TiO2(001) (anatase, hydroxylated, terminal OH at 4.7 nm⁻²), C atom (bonded to 3 H and C) of intact adsorbed Si(nPr)Cl3, adsorbed at a surface density of 0.78 × 10¹⁴ per cm² by r2SCAN on r2SCAN+rVV10 geometries (remark: the real surface's full reconstruction is left out) -> Q_Bader of C (ground state) 0.03 e, Bader atomic charge q(C) in the core-hole final state, hole charge counted -1.08 e, adsorbate Bader electron gain in the core-hole state (overstates charge transfer) 0.09
bare β-Si3N4 (0001) surface, C atom (in C5MoO5; bonded to O and Mo, and to N of the surface; C-O 1.35 Å, C-Mo 2.46 Å, C-surface N 1.33 Å) of reacted Mo(CO)6 (split into C5MoO5 (on N and Si) and CO (on N and Si)), adsorbed at a surface density of 0.67 × 10¹⁴ per cm² by r2SCAN on r2SCAN+rVV10 geometries (remark: the surface is metastable, as it has a lower form; other products may be lower) -> Q_Bader of C (ground state) 1.03 e